Computed values

amorphous Ge15P10Se40Te35 / r²SCAN+rVV10 (remark: a learned potential made the glass) / harmonic specific heat at 500 K 0.271 J/(g K) / harmonic specific heat at 600 K 0.272 J/(g K)
amorphous Si₂₈.₇B₄.₄Al₃.₇O₅₀.₆N₁₂.₆ / r²SCAN+rVV10 (remark: a learned potential made the glass) / harmonic specific heat at 500 K 0.993 J/(g K) / harmonic specific heat at 600 K 1.06 J/(g K)
amorphous FeNiCoZr (atomic ratio Fe:Ni:Co:Zr = 30:30:28:12) / r²SCAN (remark: a learned potential made the glass) / harmonic specific heat at 500 K 0.393 J/(g K) / harmonic specific heat at 600 K 0.396 J/(g K)
amorphous C:H (50 at.% C and 50 at.% H, density 2.273 g/cm³) / r²SCAN+rVV10 (remark: a learned potential made the glass; the glass is under strong stress) / harmonic specific heat at 100 K 0.132 J/(g K) / harmonic specific heat at 150 K 0.290 J/(g K) / harmonic specific heat at 200 K 0.473 J/(g K) / harmonic specific heat at 250 K 0.673 J/(g K) / harmonic specific heat at 300 K 0.886 J/(g K) / harmonic specific heat at 400 K 1.31 J/(g K)
amorphous Si₂₂.₄Al₆Ca₃.₆Ge₃.₆O₆₄.₅ / r²SCAN+rVV10 (remark: a learned potential made the glass) / harmonic specific heat at 500 K 0.903 J/(g K) / harmonic specific heat at 600 K 0.957 J/(g K)
amorphous Si₃₄.₄Ca₆.₁O₂₈.₆N₃₀.₉ / r²SCAN+rVV10 (remark: a learned potential made the glass) / harmonic specific heat at 500 K 0.937 J/(g K) / harmonic specific heat at 600 K 0.999 J/(g K)
amorphous FeVPC (atomic ratio Fe:V:P:C = 67.5:7.5:15:10) / r²SCAN (remark: a learned potential made the glass) / harmonic specific heat at 500 K 0.500 J/(g K) / harmonic specific heat at 600 K 0.508 J/(g K)
amorphous Si47Na28B25 oxide / r²SCAN+rVV10 (remark: a learned potential made the glass) / harmonic specific heat at 100 K 0.345 J/(g K) / harmonic specific heat at 150 K 0.506 J/(g K) / harmonic specific heat at 200 K 0.635 J/(g K) / harmonic specific heat at 250 K 0.741 J/(g K) / harmonic specific heat at 300 K 0.829 J/(g K) / harmonic specific heat at 400 K 0.966 J/(g K)
amorphous La₂₂Al₁₂Sr₇.₅O₅₈.₅ / r²SCAN+rVV10 (remark: a learned potential made the glass) / harmonic specific heat at 500 K 0.456 J/(g K) / harmonic specific heat at 600 K 0.469 J/(g K)
amorphous Si16Sb12Te49S23 / r²SCAN+rVV10 (remark: a learned potential made the glass) / harmonic specific heat at 500 K 0.271 J/(g K) / harmonic specific heat at 600 K 0.274 J/(g K)
amorphous Al63Hf15Zr15Y7 oxynitride with 40% N / r²SCAN+rVV10 (remark: a learned potential made the glass) / harmonic specific heat at 100 K 0.163 J/(g K) / harmonic specific heat at 150 K 0.266 J/(g K) / harmonic specific heat at 200 K 0.354 J/(g K) / harmonic specific heat at 250 K 0.424 J/(g K) / harmonic specific heat at 300 K 0.479 J/(g K) / harmonic specific heat at 400 K 0.553 J/(g K)
amorphous Zn₁₆.₃Ga₁₁.₇Sn₅.₄W₅.₄O₆₁.₁ / r²SCAN+rVV10 (remark: a learned potential made the glass) / harmonic specific heat at 100 K 0.191 J/(g K) / harmonic specific heat at 150 K 0.274 J/(g K) / harmonic specific heat at 200 K 0.337 J/(g K) / harmonic specific heat at 250 K 0.385 J/(g K) / harmonic specific heat at 300 K 0.420 J/(g K) / harmonic specific heat at 400 K 0.467 J/(g K)
amorphous Al₁₉.₄Hf₁₇.₂O₆₃.₄ / r²SCAN+rVV10 (remark: a learned potential made the glass) / harmonic specific heat at 500 K 0.468 J/(g K) / harmonic specific heat at 600 K 0.488 J/(g K)
amorphous TiWB (atomic ratio Ti:W:B = 63:23:14) / r²SCAN (remark: a learned potential made the glass; some cells are partly ordered) / harmonic specific heat at 100 K 0.174 J/(g K) / harmonic specific heat at 150 K 0.233 J/(g K) / harmonic specific heat at 200 K 0.266 J/(g K) / harmonic specific heat at 250 K 0.287 J/(g K) / harmonic specific heat at 300 K 0.300 J/(g K) / harmonic specific heat at 400 K 0.314 J/(g K)
amorphous Si87B13 oxynitride with 31% N / r²SCAN+rVV10 (remark: a learned potential made the glass; the cells have voids) / harmonic specific heat at 100 K 0.229 J/(g K) / harmonic specific heat at 150 K 0.382 J/(g K) / harmonic specific heat at 200 K 0.517 J/(g K) / harmonic specific heat at 250 K 0.633 J/(g K) / harmonic specific heat at 300 K 0.733 J/(g K) / harmonic specific heat at 400 K 0.886 J/(g K)
amorphous Ge23Sb23Te54 / r²SCAN+rVV10 (remark: a learned potential made the glass) / harmonic specific heat at 100 K 0.180 J/(g K) / harmonic specific heat at 150 K 0.200 J/(g K) / harmonic specific heat at 200 K 0.208 J/(g K) / harmonic specific heat at 250 K 0.212 J/(g K) / harmonic specific heat at 300 K 0.214 J/(g K) / harmonic specific heat at 400 K 0.216 J/(g K)